Simulation summary

Calculations on Zr2Co2BiSb in R3m with PET-OMat-S (machine-learned potential) yield a G_H of 74.70 GPa, an isotropic Young's modulus in the Voigt–Reuss–Hill (VRH) scheme of 184.9 GPa, a C11 of 209.3 GPa, a C12 of 61.88 GPa, a C13 of 77.70 GPa and a C33 of 204.3 GPa.
Calculations on NaLiTaNbO6 in R3 with PBE (remark: doubtful) yield an orientationally averaged effective hole mass (harmonic average) of 3.073 m₀.
With PBEsol, we obtain for Ba2TiSnO6 in Fm-3m (+1.6% (001) biaxial strain, out-of-plane dimension fixed) a strain energy per atom of 7.378 meV/atom and a mean in-plane normal stress in the tension-positive convention of 5.735 GPa.
With MACE-MPA-0 (machine-learned potential), we obtain for NaPb in P4/mmm (remark: without LO-TO splitting) a top zone-centre optical mode of 149 1/cm.